Calculated properties

Within r2SCAN meta-GGA, InAs in F-43m (under a constant hydrostatic pressure of 4 GPa, in tension along [100], other stresses relaxed, stress and strain counted from the hydrostatic state) (remark: not checked against measurements; in r2SCAN an instability sets in before the peak) is found to have an ideal tensile strength (first peak of the true stress) of 17.2 GPa and an engineering tensile strain at the peak stress of 30 %.
Within GGA-PBEsol, GaSb in F-43m (under a constant hydrostatic pressure of 8 GPa, in tension along [111], other stresses relaxed, stress and strain counted from the hydrostatic state) (remark: not checked against measurements) is found to have an ideal tensile strength (first peak of the true stress) of 14.8 GPa and an engineering tensile strain at the peak stress of 17.5 %.
the vanadium carbide VC in Fm-3m, #225 (under [100] uniaxial tensile stress) was studied in GGA-PBEsol (remark: the same calculation in r2SCAN missed its lab check; in r2SCAN an instability sets in before the peak), where its ideal tensile strength (first peak of the true stress) equals 43.0 GPa.
Within GGA-PBEsol, Ag3Sn intermetallic in Pmmn, #59 (D0a, cell axes b < c < a, [001] uniaxial tensile loading, transverse and shear stresses relaxed) (remark: the same calculation in r2SCAN missed its lab check; in r2SCAN an instability sets in before the peak) is found to have an ideal tensile strength (first peak of the true stress) of 5.64 GPa.